DFT results

At the HSE06 level, Sc5SnBi4(110) in I4/m (13.2 Å slab) shows a calculated electronic band gap of 0.00 eV.

According to HSE06, LaZnSi(100) in I-4m2 (4.2 Å slab) (remark: doubtful: this k-mesh is coarse for a metal) has an E_vac − E_VBM of 2.96 eV.

As measured, ZnV2O6 (C2) has a density of 4350 kg/m³. According to PBEsol, ZnV2O6 in Amm2 has a cell length a of 5.136 Å, a cell parameter along the b axis of 5.359 Å, a c-axis length of 9.691 Å, a mass per unit volume of 3.278 g/cm^3, a nearest-neighbor distance averaged over all atoms of 1.746 Å and a minimum distance between any two atoms of 1.574 Å.

According to HSEsol, Ti2Pt2In(100) in P4/mbm (7.4 Å slab) has a DOS within ~0.2 eV of E_F of 0.507 states/eV per atom.

According to PBE0, 4M-YSeF has a calculated maximum bandgap in the neighbourhood of the Fermi energy of 3.740 eV and a calculated HOMO-LUMO gap of 3.740 eV.

At the r2SCAN level, the neutral gold vacancy (V(Au)) in BaLaAuTe3 in Cmcm (36-atom host supercell) shows an average outward movement of the atoms coordinating the defect site of 0.040 Å and a maximum host-atom displacement of 0.096 Å.

At the PBEsol level, a neutral Pt vacancy in TiTa5Pt2 in P-4m2 (32-atom cell, from the pure elements) shows a defect formation enthalpy ΔH_f of 5.51 eV.

At the r²SCAN+D3(BJ) level, a nanosheet of ordered InTe0.25Se0.375S0.375 in Cm (1 ML) shows a hole conductivity effective mass (directional harmonic mean) of 0.277 m_0.

At the PBEsol level, V7Co6(10-11) in R-3m (11.9 Å slab) shows a work function Φ of 4.44 eV.

According to LC-ωPBE, a neutral Mn vacancy in Fr2MnCl4 in I4/mmm (28-atom cell) (remark: doubtful) has a calculated maximum bandgap in the neighbourhood of the Fermi energy of 6.515 eV.

At the r2SCAN level, neutral interstitial magnesium (Mg(i)) in Mg7Sc in Fm-3m (Sc-rich limit, 64-atom supercell) shows a defect formation enthalpy ΔH_f of 1.61 eV.

According to HISS, a (10-10) slab of Y3PSe2 (thickness ≈ 14 Å, indexed as {211} in the underlying cubic cell) has a work function Φ of 3.44 eV.

According to PBEsol, TaRu2In in P4/mmm has an average volume per atom of 15.8 Å³ per atom.

According to r²SCAN+D3(BJ), MgTa2Pd9 in P4/mmm has a DOS within ~0.4 eV of E_F of 0.429 states/eV per atom.

According to r²SCAN+D3(BJ), the neutral hydrogen vacancy (V(H)) in RbInBiH in R3m (32-atom supercell, elemental reference states) has a defect formation enthalpy ΔH_f of 0.55 eV.

At the HSE06 level, Si10C9Br in P3m1 (middle dopant–dopant configuration) shows a calculated maximum bandgap in the neighbourhood of the Fermi energy of 1.037 eV and a calculated HOMO-LUMO gap of 0.676 eV.